a-In-Si-O (In:Si = 5:1) containing an H_i defect
functional: DD-PBE0
remark: a learned potential made the glass; not checked against measurements; leaves out levels buried in the valence band; some of its traps are shallow in r2SCAN, and may ionise in a larger cell
standard deviation of the filled Kohn-Sham defect-level position over sites, q = -1, as OH beside two trapped electrons: 0.39 eV

H_O (one H on an O site) in amorphous In-W-Zn oxide with In:W:Zn = 3:1:2
functional: HSE06 (relaxed in HSE06)
remark: a learned potential made the glass; not checked against measurements; leaves out levels buried in the valence band
standard deviation over sites of the occupied Kohn-Sham defect level, charge -1: 0.34 eV

H interstitial in 4:1:1 (In:Sn:Zn) amorphous In-Sn-Zn oxide
functional: r2SCAN
remark: a learned potential made the glass; not checked against measurements; leaves out levels buried in the valence band; some of its traps are shallow in r2SCAN, and may ionise in a larger cell
standard deviation of the filled Kohn-Sham defect-level position over sites, q = -1, as OH beside two trapped electrons: 0.34 eV

V_O in amorphous In-W-O (In:W = 14:1 at. ratio)
functional: DD-PBE0
remark: a learned potential made the glass; leaves out levels buried in the valence band; some of its traps are shallow in r2SCAN, and may ionise in a larger cell
standard deviation over sites of the occupied Kohn-Sham defect level, charge 0: 0.42 eV